Computed values

## LiZrRhSn (F-43m), Co substituting for Rh, 1 in 8
PBEsol results
substitution energy: 1.1 eV

## tetragonal scandium titanium nitride Sc₂TiN₃ (I4/mmm, No. 139), point defect B_N (next to 5 Sc and 1 Ti), 1 out of 15
r2SCAN results
substitution energy: 4.7 eV

## Pd3Ag2Sn (P2/m), Zn substituting for Pd (next to 6 Ag, 4 Pd and 2 Sn), 1 in 12
vdW-DF2 results
remark: doubtful: it includes the strain energy of another functional's geometry
substitution energy: 0.5 eV

## tetragonal platinous sulfide (P4₂/m, No. 84), point defect Na_Pt (site 1 of 3), 1 out of 16
LDA results
remark: doubtful: it includes the strain energy of another functional's geometry
substitution energy: 0.4 eV

## In3B2P2As3 (Cm), Si substituting for As (next to 1 B), 1 in 9
r2SCAN+D3(BJ)-ATM results
substitution energy: 1.0 eV

## L12 TiPt3 (Pm-3m), Mo substituting for Pt, 1 in 24
OFR2 results
remark: doubtful: it includes the strain energy of another functional's geometry
substitution energy: 0.8 eV

## orthorhombic La-Cu-Zn-Ga compound La₂CuZn₄Ga₃ (C222, No. 21), point defect In_Zn (site 3 of 3), 1 out of 12
r2SCAN results
remark: doubtful
substitution energy: -0.2 eV

## trigonal TaW₃S₅Se₃ (P3m1, No. 156), point defect Mo_W (site 1 of 3), 1 out of 9
BEEF-vdW results
remark: doubtful: it includes the strain energy of another functional's geometry
substitution energy: -0.2 eV

## t-hafnium(IV) oxide, substitutional vanadium on the Hf site, 1 out of 16
HSE06 results
remark: doubtful: two programs disagree under PBEsol
substitution energy: 3.4 eV

## cubic Ni-Sn compound Ni₇Sn (Fm3̄m, No. 225), point defect Pt_Ni (next to 12 Ni), 1 out of 28
MACE-MPA-0 (machine-learned potential) results
substitution energy: -0.8 eV

## weberite-type MgAg₂InF₇, point defect Al_In, 1 out of 4
r2SCAN results
substitution energy: -4.3 eV

## rhombohedral lithium copper chloride Li₃CuCl₄ (R3m, No. 160), point defect Br_Cl (site 4 of 4), 1 out of 16
SevenNet-l3i5 (machine-learned potential) results
substitution energy: 0.5 eV

## PtAu2Zn (P4mm), Ni substituting for Zn, 1 in 8
PBEsol results
remark: doubtful
substitution energy: 0.8 eV

## hexagonal Sr-Cu-Bi compound SrCuBi (P6̄m2, No. 187), point defect Te_Bi, 1 out of 8
optB88-vdW results
remark: doubtful: it includes the strain energy of another functional's geometry
substitution energy: -0.8 eV

## trigonal cesium calcium indium bromide CsCaInBr₆ (P312, No. 149), point defect Rb_Cs, 1 out of 6
optB88-vdW results
remark: doubtful: it includes the strain energy of another functional's geometry
substitution energy: 0.1 eV

## NaCl-type indium monoarsenide, point defect Re_In, 1 out of 16
mBEEF results
remark: doubtful: it includes the strain energy of another functional's geometry
substitution energy: 1.0 eV